Computed values

* AgZnPS4 [I-4], (100) surface, 14.2 Å film: HSE06 hybrid DFT E_vac − E_CBM 3.21 eV
* NaGaO2, thin film exposing the (010) face, ~7 Å thick, outermost Na replaced by Cu: DFT (PBEsol) E_vac − E_CBM 4.20 eV
* Ca2NbN3 [C2/c, no. 15], (001) face, slab thickness = 7.9 Å: DFT-LDA E_vac − E_CBM 1.59 eV
* Li2ZrF6 [P-31m], (11-20) surface, 10.0 Å film: DFT (PBEsol) E_vac − E_CBM 2.30 eV
* MgCN2 [R-3m, no. 166], (11-20) face, slab thickness = 8.2 Å: BLYP E_vac − E_CBM 1.70 eV
* Sb2SeS2, two-dimensional crystal: HSE06@PBE E_vac − E_CBM 4.05 eV
* ordered W0.4Mo0.6Se2, tellurium dopant on a selenium site (TeSe) (site 2 of 5) in a sheet, 1 of 20 replaced: DFT (PBEsol) (remark: doubtful) E_vac − E_CBM 3.62 eV
* Al2SbBi, thin film exposing the (110) face, ~9 Å thick, outermost Bi replaced by As: HSE06 hybrid DFT E_vac − E_CBM 3.98 eV
* RbScTe2 [P63/mmc, no. 194], (11-20) face, slab thickness = 4.3 Å: DFT (PBEsol) E_vac − E_CBM 3.14 eV
* LiInI4O12, two-dimensional crystal: HSE06 hybrid DFT E_vac − E_CBM 3.13 eV
* RbK2Bi [P-6m2, no. 187], (11-20) face, slab thickness = 12.4 Å: r2SCAN meta-GGA E_vac − E_CBM 2.28 eV
* CsBaIrH6 [F-43m, no. 216], (110) face, slab thickness = 5.8 Å: WC E_vac − E_CBM 1.19 eV
* AcOH [F-43m, no. 216], (110) face, slab thickness = 8.3 Å: SCAN E_vac − E_CBM 0.68 eV
* Sn2Ge2S3Se5, two-dimensional crystal: DFT (PBEsol) (remark: doubtful) E_vac − E_CBM 5.63 eV
* InGa3Se3S, neutral selenium vacancy (VSe) (next to 3 Ga) in a sheet, 48-atom supercell: r2SCAN meta-GGA (remark: doubtful) E_vac − E_CBM 4.45 eV
* KInSe [Cmcm, no. 63], (110) face, slab thickness = 11.8 Å: WC E_vac − E_CBM 3.65 eV
* LuTeH [P-6m2], (11-20) surface, 3.9 Å film: r2SCAN meta-GGA E_vac − E_CBM 4.83 eV
* CaBiO2Cl [P21/m, no. 11], (010) face, slab thickness = 8.2 Å: HSE06 hybrid DFT E_vac − E_CBM 2.20 eV
* ordered Mg0.5Cd0.5Te [C2/m, no. 12], (010) face, slab thickness = 8.4 Å: r2SCAN meta-GGA E_vac − E_CBM 4.45 eV
* ordered Cs0.8K0.2H, thin film exposing the (11-20) face, ≈9-Å-thick layer with the outermost Cs substituted by Tl, indices in the ordered crystal's lattice basis: DFT (PBEsol) E_vac − E_CBM 2.16 eV
* Al2GaB3N6 [P31m, no. 157], (10-10) face, slab thickness = 8.6 Å: HSE06@PBE E_vac − E_CBM 2.12 eV
* Ca2LaBiO6 [R-3], (11-20) surface, 12.0 Å film: SOGGA E_vac − E_CBM 3.68 eV
* LaRhNP [P4/nmm, no. 129], (100) face, slab thickness = 3.9 Å: HSE06 hybrid DFT E_vac − E_CBM 2.64 eV
* Ta2Cr2O11 [R-3m], sheet, 1 layer: TM E_vac − E_CBM 6.34 eV
* Rb2NiBr5 [I4mm, no. 107], (100) face, slab thickness = 11.1 Å: DFT (PBEsol) E_vac − E_CBM 5.56 eV
* ZnInAsTe [R3m], (11-20) surface, 8.6 Å film: r2SCAN meta-GGA E_vac − E_CBM 3.88 eV
* CoI2O6 [P21, no. 4], (001) face, slab thickness = 9.3 Å: LDA+U E_vac − E_CBM 3.78 eV
* Pb4O2SBr2 [C2/m, no. 12], (010) face, slab thickness = 6.1 Å: DFT-LDA E_vac − E_CBM 3.66 eV
* SnH2F2 [P21], sheet, 2 layers: HSE06+D3(BJ) E_vac − E_CBM 1.51 eV
* Sr2CaI6 [C2/m, no. 12], two-dimensional crystal, 2 layers thick: vdW-DF2 E_vac − E_CBM 2.82 eV
* InRhO3 [Pnma, no. 62], (001) face, slab thickness = 7.9 Å: r2SCAN meta-GGA E_vac − E_CBM 4.46 eV
* InTe, two-dimensional crystal: SCAN E_vac − E_CBM 3.98 eV